## PtPdSi2 (Pmn2_1), +2.4% axial strain along [100] at fixed cross-section
revPBE results
calculated band gap: 0.0 eV

## LuGa2AlO6 (R3)
DFT-r2SCAN results
calculated band gap: 4.3 eV

## ordered AlP0.5As0.25Sb0.25 (Pmm2), +1.5% axial strain along [100] at fixed cross-section
PBE0@PBE results
calculated band gap: 2.0 eV

## PbBi5 (P-62m)
PBE+D3 results
calculated band gap: 0.0 eV